α-cristobalite SiO2(101) with 4.9 single silanols per nm², band of the O-H stretch of OH bonded to Si (one mode per cell) at the reacting site after the step O-HfCl3* + H2 → O-HfHCl2* + HCl (earlier: HfCl4 binds at O-H and loses Cl as HCl), 1.6 nm² cell by HSE06-D3(BJ) (remark: not checked against measurements; the product may have lower forms) → infrared intensity (per cell, field normal to the surface) 60 km/mol
Si(001)-2×1 with adsorbed H on all spectator sites, band of the umbrella of SiH3 bonded to Si (one mode per cell) at the reacting site after the step Si2H6(g) → Si2H5* + H* (at the two atoms of one dimer (bare Si and bare Ge)), supercell cross-section 2.4 nm² by r2SCAN+rVV10 (remark: not checked against measurements; the product may have lower forms) → infrared intensity (per cell, field normal to the surface) 3.8 km/mol